## Co in P63/mmc, No. 194, cleavage through a sheet of P on Co sites in the (0001) plane, P coverage 4.78 atoms nm⁻² or 1 per 4 primitive 1×1 cells, no net cell charge, cleavage through a 1.98 Å interlayer gap
r2SCAN on rescaled PBEsol geometries results
remark: the same calculation in PBEsol missed its lab check
relaxed ΔW_sep per P atom (bulk-to-surface E_seg, negative if embrittling): -1.09 eV
relative shift of the relaxed separation work from the pure-crystal value: -18.9 %

## Al in Fm-3m, cleavage through a sheet of P on Al sites in the (111) plane, 3.63 P per nm² or 1 per 4 primitive cells of the plane, neutral cell, cut between atomic planes 2.30 Å apart
r2SCAN+rVV10 on r2SCAN geometries results
remark: the same calculation in r2SCAN missed its lab check
relaxed ΔW_sep per P atom (bulk-to-surface E_seg, negative if embrittling): -0.85 eV
relative shift of the relaxed separation work from the pure-crystal value: -22.3 %